Calculated properties

r²SCAN run on tetragonal CaFe2Si2B (P4/mmm) finished: lightness (L*) = 70, CIE a* = 1, CIELAB b* (+ yellow, − blue) = -1, C* = 1